| Compound | Symmetry | Method | Remark | Theoretical smallest valence-to-conduction band separation at the same k-point [eV] |
|---|---|---|---|---|
| KAg3Cd(CN)6 | P312 | HSE06 | - | 3.56 |
| LiCuMgS2 | P3m1, no. 156 | PBEsol | - | 1.43 |
| CsNdNb2O7 | P4/mmm, no. 123 | HSE06 | 4f levels left out | 3.33 |
| ZnSi4P4Br2 | R-3m, no. 166 | r2SCAN | - | 2.12 |